## NbV4W3 (No. 47)
r2SCAN results
volume-normalized absorption cross section of a small nanosphere in water (400–700 nm): 11 μm²/μm³
volume-normalized absorption cross section of a small nanosphere in water (700–1350 nm): 5.0 μm²/μm³

## Ti8PtCu3 (P4/mmm)
r2SCAN results
volume-normalized absorption cross section of a small nanosphere in water (400–700 nm): 15 μm²/μm³
volume-normalized absorption cross section of a small nanosphere in water (700–1350 nm): 3.8 μm²/μm³